Computed values

| Formula | Symmetry | System | Method | Remark | Result |
|---|---|---|---|---|---|
| Mg7Pd2Ga2 | C2/m | (11-1) surface | RPBE | on (11−1), next to Pd | RPBE activation energy for H$_{2}$ dissociation from the gas phase 0.46 eV; RPBE transition-state energy for H$_{2}$ dissociation 0.46 eV |
| YNi$_{5}$ | P6/mmm | - | r2SCAN | - | net magnetization 0.32 Bohr magnetons per atom |
| K3TiS3 | C2/m | - | r2SCAN | - | cell volume per atom 28.9 Å3/atom |
| bismuth triazide | P$\bar{1}$ | - | r2SCAN+rVV10 | - | compression modulus 26 GPa |
| Hg7In32MoSe24 | P1 | (001) surface | r2SCAN+rVV10 | - | surface energy 0.39 J/m2 |
| Hf$_{4}$Pd$_{18}$Hg$_{2}$C | I4mm | no spin | r2SCAN | - | formation energy -0.58 eV/atom |
| Sr$_{8}$CaAg$_{6}$ | R$\bar{3}$ | - | r2SCAN | - | net magnetization 0.00 Bohr magnetons per atom |
| Bi$_{2}$Se$_{2}$S | Pnma | - | r2SCAN+rVV10 | - | net magnetization 0.00 Bohr magnetons per atom |